Computed values

Compound; Functional; Remark; Activation energy along the proposed path, from the adsorbed reactant [eV]; E_max(proposed path) − E(gas-phase reactant) [eV]
reaction Mo(C6H6)2* → Mo(cyclo[CCHCHCHCHCH])(C6H6)* + H* on Si-terminated tetragonal MoSi2(112); rev-vdW-DF2; "this method missed its lab check; the barrier may be too low, as DFT didn't follow the whole path; the barrier may be far too high, as the top wasn't joined to the reactant; no saddle, as the path falls straight to the products"; 0.56; -0.48